Crystal; Space group; Theory; Density ρ [g/cm^3]; E_compound − E_competing phases [meV/atom]; Cohesive energy (E_coh) [eV per atom]
MnSc2O2I4; P-4m2, no. 115; r²SCAN+rVV10; 4.97; 82; 4.68